When N on O's site in amorphous InGaZnO4 (cooled at 3 K/ps) (charge +1, as N bonded to an O, with O bonded to Zn at 1.98 Å, In at 2.23 Å, and N bonded to Ga at 1.90 Å, Zn at 2.01 Å, Zn at 2.01 Å) is calculated with DFT (r2SCAN) (remark: a learned potential made the glass), the O-N bond length is 1.491 Å, the highest harmonic wavenumber of the defect's atoms, with the host held is 838 cm-1, the Bader charge of that O is -0.88 e and the Bader charge of that N is -0.88 e.